Crystal, Space group, Case, Functional, Remark, E_surf [J/m2]
Cs4(CN)Br3, Aem2, (101) facet, r2SCAN, -, 0.16
NaFe4N4, I4/m, (110) surface, r2SCAN, -, 0.91
Ti2(CN2)3, R-3c, (10-11) facet, r2SCAN, -, 0.62
Cs2AgAu, Fm-3m, (321) facet, r2SCAN, -, 0.18
Ni2Pd3, P4/nmm, (001) facet, r2SCAN, -, 1.61
GaSnSb, P63/mmc, (11-23) facet, r2SCAN+rVV10, -, 0.75
V2CrAl, F-43m, (100) surface, r2SCAN, -, 2.15
Mn2Cu, Fddd, (001) facet, r2SCAN, -, 1.46
Ba4Bi2Te, I-42d, (312) facet, r2SCAN, -, 0.53
CrTa11N12, P-62m, (11-24) facet, r2SCAN, -, 2.76
RbFeO2, Pna21, (210) facet, r2SCAN+U, -, 0.89
Zn2BeIn4Te9, C2, (112) facet, r2SCAN+rVV10, may be polar, 0.54